At the PBE level, Sr2PtO2S2 in Imm2 (under an applied pressure of 6 GPa) shows a maximum first-shell bond length around oxygen of 2.055 Å and a relative volume change of -6.208 %.

According to HSE06@PBE, Cs2LiIrC6N6 in Fm-3m (+3.6% (001) biaxial strain, out-of-plane dimension fixed) has a computed Eg^dir of 6.853 eV.